DFT results

Crystal & Case & Method & Remark & Dissociation energy at 0 K [eV] \\
\hline
the gas-phase dissociation Nb(SiMe3)Cl4⁺ (rearranged) → Nb(SiMe3)Cl3 + Cl⁺ & - & ωB97M-V//ωB97X-D3(BJ) & not checked against measurements & 9.66 \\
gas-phase dissociation ScCl2(OtBu)⁻ → ScCl(OtBu) + Cl⁻ & - & ωB97M-V//ωB97X-D3(BJ) & not checked against measurements & 2.91 \\
the gas-phase dissociation RuH(iPr-amd)(CO)2⁺ → RuH(iPr-amd)(CO) + CO⁺ & iPr-amd: N,N'-diisopropylacetamidinato & ωB97M-V//ωB97X-D3(BJ) & not checked against measurements & 9.27 \\
the gas-phase dissociation MnCp(CO)(NH3)⁺ → Mn(CO)(NH3) + Cp⁺ & - & ωB97M-V//ωB97X-D3(BJ) & not checked against measurements; a ground state's spin is unsure; spin-contaminated & 6.29 \\
gas-phase dissociation SnCpCl3⁻ → SnCpCl2⁻ + Cl & - & ωB97M-V//ωB97X-D3(BJ) & not checked against measurements & 1.91 \\
gas-phase dissociation HfCl3(hmds)⁻ → HfCl3⁻ + hmds & hmds: bis(trimethylsilyl)amido & ωB97M-V//ωB97X-D3(BJ) & not checked against measurements & 4.63 \\
gas-phase dissociation YCp2(SH)⁺ → YCp(SH)⁺ + Cp & - & ωB97M-V//ωB97X-D3(BJ) & not checked against measurements & 2.14 \\
gas-phase dissociation CuF(hfac)⁻ → Cu(hfac) + F⁻ & hfac: hexafluoroacetylacetonato & ωB97M-V//ωB97X-D3(BJ) & not checked against measurements & 3.42 \\
the gas-phase dissociation MgCp(SiMe3)⁺ → Mg(SiMe3) + Cp⁺ & - & ωB97M-V//ωB97X-D3(BJ) & not checked against measurements & 4.64 \\
gas-phase dissociation MnCp(C2Me2)(CO)⁺ → Mn(C2Me2)(CO)⁺ + Cp & C2Me2: 2-butyne & ωB97M-V//ωB97X-D3(BJ) & not checked against measurements; a ground state's spin is unsure & 2.71 \\
gas-phase dissociation Fe(cod)⁺ → Fe + cod⁺ & cod: 1,5-cyclooctadiene & ωB97M-V//ωB97X-D3(BJ) & not checked against measurements & 4.06 \\
gas-phase dissociation Pt(CO)2(NMe3)⁻ (in loosely held pieces) → Pt(CO)2⁻ + NMe3 & - & ωB97M-V//ωB97X-D3(BJ) & not checked against measurements & 0.25 \\
gas-phase dissociation ZrH(iPr)3⁻ (rearranged) → ZrH(iPr)2 + iPr⁻ & - & ωB97M-V//ωB97X-D3(BJ) & not checked against measurements & 3.31 \\
the gas-phase dissociation Cu(acac)(C2Me2)⁺ → Cu(C2Me2)⁺ + acac & C2Me2: 2-butyne, acac: acetylacetonato & ωB97M-V//ωB97X-D3(BJ) & not checked against measurements; the double hybrid and the other functionals disagree & 2.91 \\
the gas-phase dissociation YCl2(NiPr2)⁺ → YCl(NiPr2) + Cl⁺ & - & ωB97M-V//ωB97X-D3(BJ) & not checked against measurements & 11.02 \\
gas-phase dissociation SbCl2(NEtMe)⁻ → SbCl(NEtMe)⁻ + Cl & - & ωB97M-V//ωB97X-D3(BJ) & not checked against measurements & 3.41 \\
the gas-phase dissociation CrO2(NMe2)2⁻ → CrO2(NMe2)⁻ + NMe2 & - & ωB97M-V//ωB97X-D3(BJ) & not checked against measurements; the double hybrid and the other functionals disagree & 2.19 \\
gas-phase dissociation Ti(OMe)3(OSiMe3)⁻ → Ti(OMe)2(OSiMe3) + OCH3⁻ & - & ωB97M-V//ωB97X-D3(BJ) & not checked against measurements & 3.08 \\
gas-phase dissociation ScH(OiPr)2⁺ (rearranged) → Sc(OiPr)2⁺ + H & - & ωB97M-V//ωB97X-D3(BJ) & not checked against measurements & 1.33 \\
the gas-phase dissociation AlCl2(hmds)⁺ → AlCl2 + hmds⁺ (rearranged) & hmds: bis(trimethylsilyl)amido & ωB97M-V//ωB97X-D3(BJ) & not checked against measurements & 2.00 \\
the gas-phase dissociation PtMe3(NH2)⁻ → PtMe3⁻ + NH2 & - & ωB97M-V//ωB97X-D3(BJ) & not checked against measurements & 2.09 \\
gas-phase dissociation TeMePh⁻ (in loosely held pieces) → TePh⁻ + CH3 & - & ωB97M-V//ωB97X-D3(BJ) & not checked against measurements; the ion is at best metastable & 0.08 \\
the gas-phase dissociation Ga(NMe2)2⁺ → Ga(NMe2) + NMe2⁺ (rearranged) & - & ωB97M-V//ωB97X-D3(BJ) & not checked against measurements & 0.51 \\
the gas-phase dissociation Mn(NH2)(CO)3⁺ → Mn(CO)3⁺ + NH2 & - & ωB97M-V//ωB97X-D3(BJ) & not checked against measurements; unsure, as CCSD(T) disagrees; a ground state's spin is unsure & 2.86 \\
gas-phase dissociation La(NH2)(OiPr)2⁻ → La(NH2)(OiPr) + OiPr⁻ & - & ωB97M-V//ωB97X-D3(BJ) & not checked against measurements & 3.41 \\
gas-phase dissociation PtHMe(cod)⁺ → PtHMe + cod⁺ & cod: 1,5-cyclooctadiene & ωB97M-V//ωB97X-D3(BJ) & not checked against measurements & 3.36 \\
gas-phase dissociation InH(NMe2)⁺ → InH + NMe2⁺ (rearranged) & - & ωB97M-V//ωB97X-D3(BJ) & not checked against measurements & 0.35 \\
the gas-phase dissociation IrCp(vtms)(CO)⁺ → IrCp(vtms) + CO⁺ & vtms: vinyltrimethylsilane & ωB97M-V//ωB97X-D3(BJ) & not checked against measurements & 9.41 \\
unimolecular decomposition LaCl$_{3}$(CO)⁻ → Cl + LaCl$_{2}$(CO)⁻ in vacuum & - & ωB97M-V//ωB97X-D3(BJ) & not checked against measurements & 5.61 \\
the gas-phase dissociation CoCp(SMe2)⁺ → Co(SMe2) + Cp⁺ & - & ωB97M-V//ωB97X-D3(BJ) & not checked against measurements; a ground state's spin is unsure & 6.19 \\
gas-phase dissociation ScCp2(SH)⁺ → ScCp2 + SH⁺ & - & ωB97M-V//ωB97X-D3(BJ) & not checked against measurements & 6.27 \\
gas-phase dissociation ScCp2(SiH3)⁺ (rearranged) → ScCp2⁺ + SiH3 & - & ωB97M-V//ωB97X-D3(BJ) & not checked against measurements & 0.60 \\